| compound | symmetry | system | theory | remark | result |
|---|---|---|---|---|---|
| the gas-phase dissociation AsH(OiPr)2 → As(OiPr)2 + H | - | - | B2GP-PLYP-D3(BJ)//ωB97X-D3(BJ) | not checked against measurements | energy required to break the bond at T = 0 K 2.82 eV |
| Co(CH2CHCH2)(CO)3 + TiCl4 → CoCl(CO)3 + Ti(CH2CHCH2)Cl3 ligand-exchange transition state in the gas phase | - | triplet path, step 2 of 2 | ωB97X-D3(BJ) | - | imaginary frequency ν‡ (absolute value) 37 cm-1; Σq_Hirshfeld (atoms of reactant 1) 0.33 e; total spin population on the atoms of the first reactant 1.90 |
| non-crystalline In-Ga oxide of metal composition In:Ga = 1:5 | - | Ga atom (bonded to 4 O at 1.80 to 1.90 Å), defect-free, quenched sample 6 | HSE06 on r²SCAN geometries | such values missed their lab check; a learned potential made the glass; the sign means little, as η is near 1 | ⁷¹Ga C_Q -20.2 MHz |
| Si_C defect near the SiO2/4H-SiC interface, polar-face model 3 | - | 5.8 Å into the 4H-SiC from interface 2, the C face, (000-1), of 4H-SiC against SiO2, at a site bonded to 4 Si | HISS | one site in one model; one charge is only metastable; the same calculation in HSE06 missed its lab check | ε(+2/+1) − E_VBM, 4H-SiC -0.22 eV |
| free-standing GeO2(110) thin film (rutile, P42/mnm, 6 cation layers) | - | 2×1 cell, bare, doped with 1 Si for Ge per 36 Å² cell, dopants in the outermost cation layer | r²SCAN+rVV10 | not checked against measurements | solution energy (taking up α-cristobalite and giving off rutile GeO2) 0.655 eV per Si; ΔE_vac(doped) − ΔE_vac(undoped) with ΔE_vac taken as dopant-side face minus far face 0.12 eV |
| initially bare Mo(110), then modified (added Br: 4.8 per nm²) | - | recoil ejection of MoBr from the surface, kick along the outward normal to the group MoBr as a whole with ligands that it shared with its neighbours, which has 10 Mo-Mo and 2 Br-Mo bonds to the surface and whose Mo lies 2.13 Å below the highest atom, 0.84 nm² cell at 0 K, one trajectory after a recoil of 9.63 eV | r²SCAN molecular dynamics | - | magnetic moment summed over the atomic spheres of the MoBr at 171.67 fs 3.96 Bohr magnetons; magnetic moment summed over the atomic spheres of the MoBr at 231.67 fs 4.06 Bohr magnetons; magnetic moment summed over the atomic spheres of the MoBr at 327.67 fs 4.08 Bohr magnetons |
| α-quartz silica | P3221, trigonal | (S_{O} + Zr_{Si}) complex, net spin 1 μB at charge +1 and 0 μB at charge 0 | DD-r²SCAN | it has rearranged away from the named sites | (+1/0) level relative to the valence band maximum 3.98 eV; (+1/0) level's depth below the conduction band minimum 6.60 eV |
| SiH3(NiPr2) on the clean wurtzite ZnO(10-10) surface | - | coverage 0.75 per nm², intact | r²SCAN+rVV10 | at best metastable, as a reacted form is lower in r2SCAN+rVV10 | net atoms-in-molecules (Bader) charge on the adsorbate 0.14 e; adsorbate-induced shift of the vacuum level -1.00 eV |
| tetragonal (P42/nmc) Hf0.5Zr0.5O2 with Zn on 3.12% of the cation sites and compensating vacancies on 1.56% of the O sites | - | clamped to the polar phase's (111) plane at 0% biaxial strain, in its own lowest orientation, one quasi-random Zr16Hf15ZnO63 cell | r²SCAN+rVV10 | this method missed its lab check | relative energy (polar Pca2_1 film = 0) 34.3 meV per formula unit |
| β-phase Si3N4 (0001) surface with areal densities of 6.0 NH2/nm² and 6.0 NH/nm² | - | band of the Hf-N stretch of NH2 bonded to Hf (mixed with the motion of the slab's own bonds; one mode per cell) at the reacting site after the step N-H* + N-Hf(NH2)3* → (N)2Hf(NH2)2* + NH3 (earlier: HfCl4 binds at N-H and loses Cl as HCl, then NH3 replaces the grafted group's Cl with NH2, releasing HCl (three times)), 1.5 nm² cell | r²SCAN+rVV10 | not checked against measurements; the product may have lower forms; less sure, as it couples to atoms that were held | out-of-plane IR intensity per cell 23 km/mol |
| free-standing (001) slab of monoclinic (P21/c) Hf0.5Zr0.5O2 with 6 cation layers | - | Hf and Zr in alternate planes, 2×1 cell, bare, doped with 1 Be for Hf and 1 O vacancy per 53 Å² cell, dopants in the second cation layer at the face with the lower vacuum level before doping | r²SCAN on r²SCAN+rVV10 geometries | not checked against measurements | Be incorporation energy per Be (wurtzite BeO in, monoclinic HfO2 out) 1.642 eV per Be; dopant-induced change in the vacuum energy difference across the slab (surface with higher E_vac before doping minus the opposite surface) -0.50 eV |
| dissociation of adsorbed SiH2I2 into SiHI2* and H* on Ni-terminated δ-Ni2Si(100) (lattice parameters b < a < c) bearing 5.7 I atoms per nm² | - | 1.05 nm² cell | harmonic transition-state theory on r²SCAN+rVV10//rev-vdW-DF2 | the same calculation in rev-vdW-DF2 missed its lab check on clean surfaces' barriers; an adsorbed state may be short-lived | log10 of the forward rate constant in s⁻¹ at 200 °C 11.1; log10 of the forward rate constant in s⁻¹ at 300 °C 11.4; log10 of the forward rate constant in s⁻¹ at 400 °C 11.7 |
| CH3CH2CHC(ads) on the mixed Mo–Si termination of tetragonal MoSi2(110) | - | - | RPBE//rev-vdW-DF2 | the same calculation in rev-vdW-DF2 missed its lab check | reaction energy of formation from gaseous CH4 and gaseous H2 3.80 eV |
| SiH3Cl* → SiH2Cl* + H* on Si-terminated IrSi(011) (b < a < c) with 19.1 Ir nm⁻² preadsorbed | - | 1.57 nm² cell | harmonic transition-state theory on rev-vdW-DF2 | this method missed its lab check on clean surfaces' barriers; an adsorbed state may be short-lived; the saddle is mainly another motion than the bond's breaking | 300 °C reverse rate constant per site at unit coverages, log10(k/s⁻¹) -5.3 |
| β-gallium oxide | - | Re_{Ga} defect, on the Ga site with 6 O neighbours at a mean 2.00 Å, net spin 0 μB at charge +4 and 1 μB at charge +3, in a metastable form at charge +4 | HISS | - | mass-weighted displacement ΔQ between charge states +4 and +3 3.24 amu^½ Å; ΔR_max between charge states +4 and +3 0.25 Å |
| interstitial oxygen near the interface of SiO2 with Si0.75Ge0.25(001) pseudomorphically strained to Si | - | 3.7 Å into the amorphous SiO2 from interface 2, bonded to 1 O + 1 Si at charge 0, bonded to 2 Si at charge -2 | HISS | one site in one model; its depth differs with its charge; the same calculation in HSE06 missed its lab check | Fermi level position above the Si0.75Ge0.25 VBM where the stable charge state changes between 0 and -1 0.03 eV |
| amorphous In-Zn oxide (In:Zn = 2:1) | - | In atom (bonded to 5 O; to 6 O without the defect; 2.58 Å from the defect) at an O vacancy holding one H (charge +1; as H on metal; the missing O was bonded to 2 In and 2 Zn; nearest metals Zn at 2.2 Å, Zn at 2.3 Å, In at 2.3 Å, In at 2.6 Å and In at 3.0 Å) | HSE06 on r²SCAN geometries | such values missed their lab check, which had only other elements; a learned potential made the glass; the sign means little, as η is near 1 | C_Q(¹¹⁵In) 264 MHz |
| fcc copper (111) junction containing 15.1 oxygen atoms per square nanometre at the interface | - | listed from the bottom up, close-packed rows parallel, the two leads aligned | DFT (r2SCAN) | an idealized interface | net areal charge of the O from Bader (QTAIM) partitioning -16.5 e/nm² |
| tetragonal (P42/nmc) Hf0.5Zr0.5O2 with Sr on 3.12% of the cation sites, compensating vacancies on 1.56% of the O sites and uncompensated vacancies on 3.12% of the O sites | - | stress-free, one quasi-random Zr16Hf15SrO61 cell | r²SCAN+rVV10 | not checked against measurements; the tetragonal cell is distorted, and is tetragonal only on average | average high-frequency dielectric constant ε∞ 5.30 |
| a-In2O3 | - | H atom (of a hydroxyl; nearest O at 0.974 and 2.00 Å; its O has In at 2.15 Å (which has 5 O), In at 2.17 Å (5 O)) at interstitial H (charge -1; as a hydroxyl; nearest metals In at 2.6 Å, In at 2.7 Å, In at 2.9 Å, In at 3.2 Å and In at 3.2 Å) | DFT (r2SCAN) | such values missed their lab check, which had only other elements; a learned potential made the glass; metals trap two of the electrons, and in HSE06 such forms are almost never as stable as charge +1; includes a lasting rearrangement of the glass | ²H NMR quadrupolar coupling parameter C_Q 0.272 MHz; asymmetry ηQ of the quadrupole coupling tensor 0.07 |
| wurtzite GaN | P63mc | Be on Ga's site next to a vacancy of Ga, net spin 1 μB at charge +1 and 0 μB at charge 0, in a metastable form at charge 0 | DD-r²SCAN | the same atoms are lower as another defect; such values missed their lab check | ΔE_rel at q = +1, initial geometry q = 0 0.70 eV; Huang–Rhys factor for lattice relaxation after the charge-state change 0 → +1, evaluated in charge state +1 15; 1D effective phonon energy ħΩ, charge +1, +1/0 CCD 42 meV; ΔE_rel at q = 0, initial geometry q = +1 0.72 eV; Huang–Rhys factor for lattice relaxation after the charge-state change +1 → 0, evaluated in charge state 0 15; 1D effective phonon energy ħΩ, charge 0, +1/0 CCD 44 meV |
| α-calcium fluoride | - | (La_{Ca} + V_{Ca}) complex, in its lowest form at each charge | hybrid DFT (HSE06) | not checked against measurements | (0/−1) level relative to the valence band maximum 1.44 eV; shift per unit pressure of the (0/-1) defect level measured from the valence band edge, ET − EV 33 meV/GPa; pressure coefficient of the (0/-1) transition level relative to the conduction band, as depth below the CBM 43 meV/GPa |
| amorphous Ga-Zn oxide (Ga:Zn = 5:1) | - | O atom (neighbours Ga at 1.86 Å (which has 4 O), Ga at 1.99 Å (3 O), Ga at 2.15 Å (5 O), Ga at 2.20 Å (5 O); 3.99 Å from the defect) at an O vacancy holding one H (charge 0; as H on metal; the missing O was bonded to 2 Ga and 1 Zn; nearest metals Ga at 1.6 Å, Zn at 2.1 Å, Ga at 2.8 Å, Ga at 3.1 Å and Ga at 3.2 Å) | LAK on r²SCAN geometries | a learned potential made the glass; this form is never the stable one in HSE06 | s-like net spin within the atom's PAW radius 0.009 electrons; spin-up minus spin-down p occupancy of the atom's PAW sphere 0.051 electrons |
| bare (100) facet of MgO | - | gain peak (mostly the antisymmetric C-H stretch of CH3 bonded to Si) in the infrared difference spectrum (after less before, reacting groups only, field normal to the surface, 20 cm-1 line width) of the step SiMe3(NMe2) → SiMe3* + NMe2*, 1.4 nm² cell | r²SCAN+rVV10 | not checked against measurements; the product may have lower forms | increase in infrared intensity per cell (equivalent single line of the same height) 4.2 km/mol |